oxygen vacancy with an added fluorine atom near the interface of monoclinic HfO2(001) deposited on amorphous SiO2, z = 0.7 Å into m-HfO2, with z = 0 at interface 1 | r²SCAN (remark: one site in one model; its rebonding leaves an atom further out short of a bond; not checked against measurements) | fluorine binding energy (positive when bound, relative to the free atom) for a charge-conserving reaction at q = 0: 6.72 eV | binding energy (positive if bound) relative to a free F atom (Fermi level at the CBM of monoclinic HfO2): 7.46 eV
nitrogen on the oxygen site with added fluorine near the interface of a-SiO2 on a-InGaZnO4, within non-crystalline InGaZnO4, 3.0 Å from interface no. 1 | HISS (remark: one site in one model; includes a wider rearrangement of the stack; not checked against measurements) | fluorine binding energy (positive when bound, relative to the free atom) for a charge-conserving reaction at q = 0: 3.32 eV
an O vacancy with added F near the interface of amorphous HfO2 on amorphous Al2O3, 1.9 Å into the amorphous Al2O3 from interface 1 | HSE06 (remark: one site in one model; a lower structure may be missing; not checked against measurements) | energy released on binding a free F atom, with the Fermi level at the valence-band maximum of amorphous HfO2: 2.83 eV | dissociation energy for release of a free F atom, EF at midgap of a-HfO2: 5.60 eV
aluminum on the indium site with added fluorine near the interface of a-HfO2 on a-In2O3, within non-crystalline In2O3, 0.3 Å from interface no. 1 | HSE06 (remark: one site in one model; its depth differs with its charge; not checked against measurements) | fluorine binding energy (positive when bound, relative to the free atom) for a charge-conserving reaction at q = 0: 1.86 eV
an O vacancy with added F near the interface of amorphous ZrO2 on amorphous Al2O3, 0.9 Å into the amorphous Al2O3 from interface 1 | r²SCAN (remark: one site in one model; includes a wider rearrangement of the stack; a lower structure may be missing; not checked against measurements) | energy released on binding a free F atom, with the Fermi level at the valence-band maximum of amorphous ZrO2: 3.62 eV | dissociation energy for release of a free F atom, EF at midgap of a-ZrO2: 5.62 eV